Computed values

compound; space group; system; functional; ΔHf [eV/atom]; observed
SrCaMg(BO3)2; Cm; -; HSE; -2.89; -
Ge2 Pt7 Tb1; I4/mmm, tetragonal; -; r²SCAN; -0.72; -
Hf2 Nb3 Si4; P4₁2₁2, tetragonal; -; r²SCAN; -0.86; -
Ca2SiSe4; Pnma; -; r²SCAN; -1.55; -
orthorhombic perovskite neodymium gallate; -; -; HSE; -2.76; -
manganese orthotellurate; R3̄, rhombohedral; -; r2SCAN+U; -1.80; -
BaCoN; Pnma; -; r²SCAN; -0.55; -
Co2 Cu1 Ge2; Pmma, orthorhombic; -; r²SCAN; -0.06; -
Fe3 Ge1 Rh4; Im3̄m, cubic; -; r²SCAN; -0.29; -
B3 La1 Ni1 O7; Cmme, orthorhombic; -; r2SCAN+U; -2.79; -
Co24 Si7 U16; P3̄m1, trigonal; without spin polarization; r²SCAN; -0.29; -
Ac3 Au1 Pt8; R3m, rhombohedral; -; r²SCAN; -0.97; -
I4 Li1 Mn1; P2/m, monoclinic; -; r2SCAN+rVV10; -0.82; -
iron vanadate-IV; -; -; HSE; -2.05; FeVO4 (P-1): formation enthalpy = -277.72 kcal/mol (298 K)
Bi3 I2 O4 Rb1; Amm2, orthorhombic; -; r²SCAN; -1.30; -
TaPd2Cu; Pmmn; -; r²SCAN; -0.32; -
Ag2ZnSnTe4; I-4; -; r2SCAN+rVV10; -0.24; -
Co1 Ni7 Si8; Pm, monoclinic; -; r²SCAN; -0.47; -
Ca7 Mg1 O32 Sr24; R3m, rhombohedral; -; PBE0; -2.79; -
O24 Pb23 Zn1; Amm2, orthorhombic; -; HSE06+D3; -1.05; -
Ge3 Ir1 Sr1; I4mm, tetragonal; -; r²SCAN; -0.58; -
Cs7 I24 K1 Pd4; I4̄2m, tetragonal; without spin polarization; HSEsol; -0.90; -
chalcopyrite-type zinc germanium phosphide; -; -; r2SCANh; -0.30; formation enthalpy = -96.7 kJ/mol
Ag1 Al1 Se4 Zn2; I4̄, tetragonal; -; r2SCAN+rVV10; -0.75; -
Ag6 In3 Zn1; P2₁/m, monoclinic; -; r²SCAN; -0.03; -
Cr2 Mn1 Te4; C2/m, monoclinic; -; r2SCAN+rVV10; -0.48; -
La2Ir7; R-3m; -; r²SCAN; -0.50; -
Ba24ZrMo7O48; P1; -; r²SCAN; -2.81; -
Ba3 O5 Ti1; I4/mcm, tetragonal; -; r2SCAN+rVV10; -3.24; -
Nd2 Ni12 P7; P6̄, hexagonal; -; GGA-PBEsol; -0.83; -
Pd3 Sc1 Zn2; Cmmm, orthorhombic; -; r²SCAN; -0.72; -
Ag1 In1 S1 Te1; I2₁2₁2₁, orthorhombic; -; HSE; -0.46; -